1. tungsten molybdenum tantalum nitride (WMo2TaN4) (space group P-6m2), point defect Mn_Mo, 1 in 8: HSE06 net spin moment of the cell 1.617 μB, largest spin moment on one atom 3.852 μB
2. vacancy-ordered double perovskite Cs2SnCl6, point defect Cr_Sn, 1 in 4: r2SCAN net spin moment of the cell 2 μB, largest spin moment on one atom 2.098 μB
3. KNaSbNbO6 (space group F-43m), neutral point defect Na_Nb, 40-atom cell: SCAN (remark: doubtful: the moment doesn't fit the electron count, so bands are partly filled on this k-mesh) net spin moment of the cell 3.333 μB, largest spin moment on one atom 0.331 μB
4. MgZnO2 (space group R-3m), neutral Mg vacancy, under -1.6% of biaxial strain in the (0001) plane ({111} on the underlying cubic axes), 28-atom cell: LDA (remark: doubtful) net spin moment of the cell 0.266 μB, largest spin moment on one atom 0.021 μB
5. β-Li3Sb, neutral point defect V_Li (next to 4 Li and 4 Sb), 32-atom cell: LDA (remark: doubtful) net spin moment of the cell 0.000 μB, largest spin moment on one atom 0.000 μB
6. corundum-type Rh2O3, neutral point defect V_Rh, 40-atom cell: PBEsol (remark: doubtful: the moment doesn't fit the electron count, so bands are partly filled on this k-mesh) net spin moment of the cell 1.15 μB, largest spin moment on one atom 0.101 μB
7. vanadium tungsten niobium sulfide (VW2NbS8) (space group Pmm2), point defect As_S (next to 2 Nb and 1 W), 12.5% As: PBE net spin moment of the cell 0.000 μB
8. indium sulfide (InS) (space group P63/mmc), point defect Pb_In, 1 in 16: LDA (remark: doubtful: the moment doesn't fit the electron count, so bands are partly filled on this k-mesh) net spin moment of the cell 0.634 μB, largest spin moment on one atom 0.192 μB
9. TlPbPS4 (space group Pnma), point defect Si_P, 1 in 4: PBEsol (remark: doubtful) net spin moment of the cell 0.335 μB, largest spin moment on one atom 0.068 μB
10. ordered In0.5Ga0.5N (space group R3m), neutral point defect V_Ga, 28-atom cell: PBE+D3(BJ) net spin moment of the cell 3 μB, largest spin moment on one atom 0.693 μB
11. AgHF2 (space group R-3m), point defect Mn_Ag, 1 in 8: LDA (remark: doubtful: the moment doesn't fit the electron count, so bands are partly filled on this k-mesh) net spin moment of the cell 5.074 μB, largest spin moment on one atom 4.861 μB
12. potassium tantalum oxide (KTaO3) (space group Pm-3m), neutral point defect V_Ta, 40-atom cell: LAK net spin moment of the cell 5 μB, largest spin moment on one atom 0.550 μB
13. Ta3NbO10 (space group Pm), F substituting for O (site 8 of 10), 5% F: r2SCAN (remark: doubtful) net spin moment of the cell 0.309 μB, largest spin moment on one atom 0.066 μB
14. indium aluminum phosphide (In2AlP3) (space group P3m1), neutral point defect In_i, 24-atom cell: PBEsol (remark: doubtful) net spin moment of the cell 0.220 μB, largest spin moment on one atom 0.011 μB
15. cobalt zinc silicide (Co3ZnSi5) (space group P3m1), neutral point defect Co_Zn, 36-atom cell: AM05 (remark: doubtful) net spin moment of the cell 0.259 μB
16. ordered ZnS0.25Se0.5Te0.25 (space group Pmm2), point defect As_Te, 1 in 4: PBE (remark: doubtful) net spin moment of the cell 0.081 μB, largest spin moment on one atom 0.011 μB
17. calcium indium arsenide (Ca3In2As4) (space group Pnnm), neutral point defect V_As (7-fold site), 36-atom cell: PBEsol (remark: doubtful) net spin moment of the cell 0.334 μB, largest spin moment on one atom 0.035 μB
18. ordered Sc0.125Ga0.5Al0.375N (space group Pm), neutral point defect V_N (site 1 of 8), 32-atom cell: r2SCAN net spin moment of the cell 0.998 μB, largest spin moment on one atom 0.124 μB
19. alpha-Si3N4, point defect C_N (site 3 of 4), 1 in 16: r2SCAN net spin moment of the cell 1 μB, largest spin moment on one atom 0.407 μB
20. manganese chromium oxide (MnCr2O4) (space group I41md), point defect P_O (site 1 of 2), 1 in 16: PBEsol net spin moment of the cell 1 μB, largest spin moment on one atom 4.215 μB
21. SbFeO3 (space group R3c), point defect Pb_Sb, 1 in 6: HSE06 (remark: doubtful) net spin moment of the cell 0.500 μB, largest spin moment on one atom 4.112 μB
22. stishovite (SiO2) (space group P42/mnm), neutral point defect V_Si, 24-atom cell: PBEsol (remark: doubtful: the moment doesn't fit the electron count, so bands are partly filled on this k-mesh) net spin moment of the cell 3.11 μB, largest spin moment on one atom 0.446 μB
23. ordered ZnSe0.2Te0.8 (space group R3m), point defect Ag_Zn (site 1 of 5), 1 in 20: PBEsol (remark: doubtful: the moment doesn't fit the electron count, so bands are partly filled on this k-mesh) net spin moment of the cell 0.553 μB, largest spin moment on one atom 0.051 μB
24. ordered Ge0.1Si0.9 (space group Cm), neutral point defect V_Si (site 7 of 9), 30-atom cell: LDA (remark: doubtful) net spin moment of the cell 0.121 μB, largest spin moment on one atom 0.015 μB
25. ordered Ga0.8Al0.2Sb (space group Cm), neutral point defect Sb_Ga (site 3 of 4), 30-atom cell: PBE (remark: doubtful) net spin moment of the cell 0.445 μB, largest spin moment on one atom 0.042 μB
26. SnGeS4 (space group I-4), In substituting for Ge, 1 in 5: RPBE net spin moment of the cell 0.969 μB, largest spin moment on one atom 0.129 μB
27. ordered W0.25Mo0.75S1.5Se0.5 (space group P3m1), point defect P_S (site 4 of 6), 1 in 18: LDA (remark: doubtful) net spin moment of the cell 0.198 μB, largest spin moment on one atom 0.065 μB
28. Pt-Ni compound PtNi3 (space group Cmmm), point defect Cu_Ni (next to 8 Ni and 4 Pt), 4.17% Cu: PBEsol (remark: doubtful) net spin moment of the cell 16.74 μB
29. Rb2GeS3 (space group C2/m), point defect Br_S (site 1 of 3), 16.7% Br: PBE+D3 net spin moment of the cell 1 μB, largest spin moment on one atom 0.335 μB
30. GeSiN2O (space group Cm), neutral point defect V_Si, under -2.25% of biaxial strain in the (100) plane (on the ordered crystal's own axes), 30-atom cell: PBEsol net spin moment of the cell 4.001 μB
31. ordered SnS1.25Se0.75 (space group P1), point defect P_S (site 5 of 5), 1 in 10: r2SCAN+D3(BJ) net spin moment of the cell 1 μB, largest spin moment on one atom 0.317 μB
32. sodium yttrium fluoride (NaYF4) (space group R-3m), point defect Ti_Y, 1 in 4: r2SCAN net spin moment of the cell 1 μB, largest spin moment on one atom 0.938 μB